Simulation summary

Calculations on Ir at the Σ5 symmetric tilt grain boundary with [001] tilt axis and (310) GB plane in bcc Mo (one impurity atom per 0.78 nm²) with PBEsol (remark: only its sign in r2SCAN was checked against measurements) yield a Rice-Wang ΔW_sep per solute, most favorable free-surface site on either side of the fracture (< 0 embrittling) of -0.16 eV.
Calculations on La on Zr's site in HfZrO4 (Cmmm) with r²SCAN yield a lanthanum Bader net charge at a total defect charge of +1 of 2.17 e.
Calculations on polar orthorhombic (Pca21) ZrO2 with Sc on 3.12% of the cation sites and H on 1.56% of the anion sites (zero stress, single Zr31ScO63H SQS, homogeneous polarization switching via the tetragonal phase) with r2SCAN+rVV10 yield a mean anion–cation relative displacement of 0.571 angstrom and an average dynamical charge per anion along the switching path of -1.94 e.
Calculations on a near-interface Ge dangling bond with two O and one Ge back-bonds at GeO2 on Ge(001) (model 2) (1.1 Å into the amorphous GeO2 from interface 1, total charge 0, reaction: Ge• + NH3 → Ge-NH2 + H) with r2SCAN + transition-state theory with a kT/h prefactor (remark: one path at one site in one model; the bonds that change differ from those named; the released atom ends up bonded, not free; a carrier stays in the bands, so the reacting atoms have another charge; not checked against measurements) yield a log10(k_forward [s⁻¹]), ZPE included, at 125 °C of -4.3, a log10(k_forward [s⁻¹]), ZPE included, at 400 °C of 3.0, a log10 of the reverse-reaction rate per second with zero-point vibrational energy correction, 125 °C of 1.2 and a log10 of the reverse-reaction rate per second with zero-point vibrational energy correction, 400 °C of 6.2.
With DD-PBE0 on HSE06 geometries, we obtain for Cu on Si's site in 3C-SiC (F-43m) (3C polytype, charge -1, spin 1, about C3v symmetry, nucleus: Cu with 4 C at 1.99 to 2.02 Å, part of the defect and with the most spin) (remark: not checked against measurements) a ⁶³Cu quadrupole coupling constant CQ of 73.2 MHz.
Calculations on ZnSe (F-43m, #216) ((111)[1-10] shear loading, all other σij = 0) with r²SCAN yield a shear component of the Cauchy stress at an imposed shear strain of 1.4% of 0.32 GPa, a shear component of the Cauchy stress at an imposed shear strain of 3.5% of 0.79 GPa, a shear component of the Cauchy stress at an imposed shear strain of 7% of 1.56 GPa, a shear component of the Cauchy stress at an imposed shear strain of 10.5% of 2.26 GPa, a shear component of the Cauchy stress at an imposed shear strain of 14% of 2.89 GPa and a shear component of the Cauchy stress at an imposed shear strain of 17.5% of 3.43 GPa.
Calculations on the transition state for diffusion of O into the Cu(100) surface (the most weakly bound atom of an adsorbed layer of 5.1 O atoms/nm² (3 per cell), with the others left on the surface, between its most stable site up to 2.15 Å deep and that 2.15 to 4.3 Å deep) with rev-vdW-DF2 yield a vertical position of O above the clean surface's outermost atoms of -2.27 angstrom, a nearest O–Cu separation of 1.87 angstrom, a minimum separation between this O and the remaining O adatoms of 3.94 angstrom and an AIM atomic charge q_O of -1.03 e.
Calculations on an O atom (bonded to 2 In and 2 Zn; 2.92 Å from the defect) at interstitial H (charge -1; as H on metal; nearest metals Zn at 1.8 Å, In at 1.9 Å, Zn at 2.3 Å, Zn at 2.9 Å and In at 3.5 Å) in amorphous In-Zn-O with In:Zn = 2:1 with LAK on r2SCAN geometries (remark: such values missed their lab check; a learned potential made the glass; usually not the lowest form at this charge) yield a C_Q(¹⁷O) of -0.74 MHz.
With HSE06, we obtain for Li on Ga's site next to Ti on Ga's site in beta-Ga2O3 (C2/m) (charge +1, spin 1, on the Ga site with 4 O at a mean 1.84 Å and the Ga site with 6 O at a mean 2.00 Å, about C1 symmetry, nucleus: O with 3 Ga at 1.85 to 2.01 Å, 2.48 Å from the atom with the most spin) a net p-electron spin within the atom's projector augmented-wave sphere of 0.124 electrons.
Calculations on S at the O site near the interface of a-HfO2 on ML WS2 (layer: amorphous HfO2, distance from interface 1: 1.3 Å, bonded atoms: 3 Hf) with HSE06+D3(BJ) (remark: one site in one model; includes a wider rearrangement of the stack; this method missed its lab check) yield a U_eff = E(q+1) + E(q−1) − 2E(q) at q = +1 of -0.87 eV.
With r2SCAN+rVV10, we obtain for a C atom (bonded to H and 2 C) of intact adsorbed acetylacetone (enol) on hydroxyl-terminated monoclinic HfO2 (-111) (terminal OH: 2.3 nm⁻², bridging OH: 2.3 nm⁻², H2O: 2.3 nm⁻²) (surface coverage 0.76 nm⁻²) (remark: at best metastable, as a reacted form is lower) a r(C-H) of 1.08 angstrom, a shortest C–C bond of 1.37 angstrom, a max. C-C bond distance of 1.42 angstrom and a height relative to the topmost heavy atom of the surface before adsorption of 2.4 angstrom.
Calculations on Ga incorporated on the Si sublattice adjacent to a vacancy on the Si sublattice in zinc-blende SiGe (an ordered alloy, charge 0, spin 1/2, about C1 symmetry, nucleus: Ge with 2 Si at 2.43 to 2.45 Å and 1 Ga at 2.56 Å, 3.63 Å from the atom with the most spin) with r2SCAN on HSE06 geometries yield a ∫(ρ↑ − ρ↓) dV over the atom's Voronoi cell of 0.045 electrons.
With LDA, we obtain for zinc blende AlN with In on 8.33% of the cation sites and La on 8.33% of the cation sites (stress-free, one quasi-random Al40In4La4N48 cell) (remark: not checked against measurements) an energy relative to the wurtzite-type (B4) structure of 43.8 meV per formula unit.
Calculations on Ru_Si at the 30° Shockley partial in Si (Fd-3m, #227) (Burgers vector 1/6⟨112⟩, line along ⟨110⟩, glide plane (111), core structure: glide set, with its core atoms paired along the line, one defect per 15.4 Å of line) with r²SCAN yield a shortest interatomic distance from Ru in the bulk crystal (charge state 0) of 2.31 angstrom, a net charge on the ruthenium atom from Löwdin population analysis, for the bulk defect with total charge 0 of 0.07 e and a relaxation volume in the bulk, charge state 0 of -2.9 Å3.
With LAK on r2SCAN geometries, we obtain for a Ga atom (bonded to 6 O; 3.86 Å from the defect) at an O vacancy (charge 0; the missing O was bonded to 2 In and 1 Ga; nearest metals In at 1.6 Å, Ga at 1.8 Å, In at 2.7 Å, Ga at 3.0 Å and Ga at 3.3 Å) in amorphous In-Ga-O with In:Ga = 1:2 (remark: such values missed their lab check; a learned potential made the glass) a ⁷¹Ga quadrupolar coupling constant C_Q of 15.1 MHz.
Calculations on the 12 O atoms (those within 4 Å of the defect) at an O vacancy (charge +2; the missing O was bonded to 2 In and 1 Ga; nearest metals Ga at 1.8 Å, In at 2.0 Å, In at 2.5 Å, In at 3.4 Å and Zn at 3.5 Å) in amorphous In-Ga-Zn oxide (In:Ga:Zn = 3:1:1) with r²SCAN (remark: not checked against measurements; a learned potential made the glass; includes a lasting rearrangement of the glass; without the cell's charged background, about 0.2 eV higher per unit of positive charge) yield an average defect-induced change in the initial-state O 1s binding energy of the same atoms of 0.37 eV.
With LAK with a full core hole on r2SCAN geometries, we obtain for an O atom (neighbours In at 2.11 Å (which has 5 O), In at 2.18 Å (5 O), In at 2.19 Å (5 O), In at 2.25 Å (6 O)) in amorphous indium gallium zinc oxide with an atomic ratio of In:Ga:Zn = 10:1:1 (pristine, quenched model 7, 1 eV broadening, energies calibrated against the measured ZnO peak) (remark: such values missed their lab check; a learned potential made the glass) an O K-edge onset energy (σ = 0.25 Mb) of 531.31 eV, a normalized first moment of the O K-edge XAS spectrum over 528–548 eV of 538.45 eV, an E_peak (O K-edge XAS, peak 1 of 2) of 532.9 eV and an O K-edge absorption peak energy (2nd of 2 peaks) of 539.7 eV.
With RPBE//rev-vdW-DF2, we obtain for the surface reaction HCOOH(ads) → HCO(ads) + OH(ads) on CO-covered Ir(111) (3.9 CO per nm²) (surface cell area 1.03 nm²) a reverse reaction barrier with respect to separately adsorbed products of 0.24 eV and an ETS(covered) − ETS(clean), both relative to the gas phase of 0.39 eV.
With LAK on r2SCAN geometries, we obtain for an O atom (bonded to 1 Ga and 3 Zn; 2.77 Å from the defect) at interstitial H (charge +1; as a hydroxyl; nearest metals Zn at 2.3 Å, Ga at 2.3 Å, Zn at 2.4 Å, Ga at 2.6 Å and Ga at 2.6 Å) in amorphous Ga-Zn-O with Ga:Zn = 1:1 (remark: such values missed their lab check; a learned potential made the glass) a C_Q(¹⁷O) of -3.24 MHz.
With r²SCAN, we obtain for the N_O centre near the interface of Al2O3-capped Al0.25Ga0.75N(0001) (amorphous Al2O3 on Al0.25Ga0.75N(0001) (Ga face), interface no. 1, 4.7 Å from the interface into the Al2O3, site with 3 Al nearest neighbours) (remark: one site in one model; includes a wider rearrangement of the stack; the same calculation in HSE06 missed its lab check) a U_eff = E(q+1) + E(q−1) − 2E(q) at q = +1 of -0.94 eV and a U_eff = E(q+1) + E(q−1) − 2E(q) at q = 0 of 0.96 eV.
With r2SCAN+rVV10, we obtain for a shorted capacitor of wurtzite AlN (0001) between RuAl(110) electrodes (8 cation planes thick, CsCl-type RuAl strained to fit the film, abrupt single-domain model, polarized from bottom to top, with one N moved from the film's outermost layer into the electrode at the bottom interface, one per 83 Å², neutral cell, planes counted from the interface that the polarization points away from) (remark: not checked against measurements; the electrode is strained by up to 6.2%) a polar cation–anion offset (out of plane, cation plane no. 7) of 0.59 angstrom and a polar cation–anion offset (out of plane, cation plane no. 8) of 0.63 angstrom.
With PBEsol on HSE06 geometries, we obtain for As incorporated on the Si sublattice adjacent to Hf incorporated on the Si sublattice in quartz (SiO2) (P3221, #154) (charge 0, spin 1/2, about C1 symmetry, nucleus: O with 1 Si at 1.63 Å and 1 As at 1.75 Å, 1.75 Å from the atom with the most spin) (remark: this charge is never the stable one) a ¹⁷O Fermi contact term of -40.8 MHz, a ¹⁷O dipolar hyperfine coupling T (A∥ = a_iso + 2T) of -10.0 MHz, an electric quadrupole interaction constant eQV_zz/h of O-17 of -6.97 MHz and a ∫(ρ↑ − ρ↓) dV over the atom's Voronoi cell of 0.059 electrons.
With RPBE//rev-vdW-DF2, we obtain for the reaction N2H4* → 2 NH2* on Rh(211) precovered with 1.7 hfac per nm² (1.78 nm² cell, hfac: hexafluoroacetylacetonate) (remark: the layer rearranges into a higher form than its reference, and a lower one may exist; the layer has a lower arrangement that the search missed; the search may have missed a lower arrangement of the layer) an Ea from the adsorbed reactant of 0.01 eV.
Calculations on Sc–O bond cleavage in the scandium silicate cluster model Sc(OH)2(H2O)–OSi(OH)3 by aqueous H2O2 with the reagent's O–O bond left intact (3 additional explicit H₂O, etchant at 1 mol L⁻¹, path starting with binding of the new group at the metal center) with ωB97M-V/SMD//B3LYP-D4 (remark: this method missed its lab check; the metal has fewer neighbors than in many solids, so may react far more easily than its film; the metal may hold too few waters; ωB97M-V's barriers on metals are below measured ones; forms with a further bridge, which can be much lower, were left out) yield a ΔG‡(25 °C, largest rise from reactants or any earlier minimum, incl. off-path) of 49.5 kJ mol⁻¹ and a log10 k (Eyring, per bond, k in s⁻¹, 25 °C, 1 M etchant) of 4.1.
With r2SCAN-D4/SMD//B3LYP-D4, we obtain for the aqueous cleavage of the Ti-N bond of Ti(OH)3-NHTi(OH)3 (a cluster model of the oxidised surface of a nitride of Ti) by HF2⁻ with NH4⁺ (3 further explicit waters, etchant at 1 mol/L, its parts already together, a path on which the metal first binds the new group) (remark: this method missed its lab check; the change with temperature is unreliable; rough, as its top isn't a saddle; the metal has fewer neighbors than in many solids, so may react far more easily than its film; the metal may hold too few waters; ωB97M-V's barriers on metals are below measured ones; forms with a further bridge, which can be much lower, were left out) a log10 of the Eyring rate constant per bond (s⁻¹) at 80 °C and 1 M preassociated etchant of 9.4.
Calculations on an Al atom (bonded to O and 2 C, and to O of the surface) of intact adsorbed AlMe2(OiPr) on clean anatase TiO2(101) surface (surface coverage 0.86 nm⁻²) with HSE06 ΔSCF on r2SCAN+rVV10 geometries (remark: its lab check passed, but had no case like this; its calibration, in a metal, may not carry over) yield an Al 2p3/2 BE (vs. E_vac of the adsorbate-free surface, one-point calibration to experiment) of 78.39 eV.
With r2SCAN + T-matrix and Boltzmann transport, we obtain for Mo incorporated on the In sublattice in InAs (defect charge +1, spin moment 2 μB, concentration 1·10²⁰ cm⁻³, RTA solution at T = 300 K, neglecting scattering by free electrons and holes) (remark: this method missed its lab check on dopants that give free carriers; the defect's scattering is probably a little low; leaves out scattering by the defect's spin or reorientation; the host's gap nearly or wholly closes in this functional) a 50% accumulation frequency of the lattice thermal conductivity of 1.0 THz and a MFP below which phonons contribute 50% of the lattice thermal conductivity of 380 nm.
With HISS, we obtain for silicon dangling bond with two Si neighbors and one O neighbor, near the interface between Si(001) and Al2O3 (0.6 Å into the Si from interface 2, the lower (001) face of Si against Al2O3, total charge 0, reaction: Si-H + HF → Si-F + H2) (remark: one path at one site in one model; r2SCAN's zero-point terms may not suit the hybrids; not checked against measurements) an E(TS) w.r.t. isolated passivated site (q = 0) + gas-phase HF of 0.68 eV.
With RPBE, we obtain for Mo3Al (Pm-3n) (Cr3Si-type structure, in tension along [100], other stresses relaxed) (remark: not checked against measurements; in r2SCAN an instability sets in before the peak) an engineering strain corresponding to the ideal tensile strength of 27.5 %.
With HSE06, we obtain for Cl at an outer S lattice site in unsupported single-layer TiS3 (remark: depends on the cell's size; such values missed their lab check) a (0/−) thermodynamic transition level above the valence band edge of 0.77 eV, a (0/−) thermodynamic transition level below the conduction band edge of 0.32 eV and a charge-state transition energy E(0/-1) on the absolute vacuum scale of -4.99 eV.
Calculations on an interstitial O atom close to the interface of amorphous HfO2 with single-layer MoS2 (0.1 Å into the monolayer MoS2 from interface 1, bonded to 1 S at charge 0, bonded to 1 H + 1 Hf at charge -2) with TASK (remark: one site in one model; the defect moves or rebonds away from this site; the same calculation in HSE06 missed its lab check) yield a CTL (0/-2) referenced to the VBM of single-layer MoS2 of 1.51 eV.
With r2SCAN+rVV10, we obtain for a polar o-phase (Pca21) ZrO2 (101) film with 8 layers of metal ions and vacuum on both sides (c is the polar axis, O adatoms bound as peroxide, 1 per 37 Å² on each surface) (remark: not checked against measurements; it may have no barrier to the lower form; only metastable) a mean cation–anion bond length in cation layer 7 (numbered from the positively polarized face) of 2.111 angstrom and a mean cation–anion bond length in cation layer 8 (numbered from the positively polarized face) of 2.109 angstrom.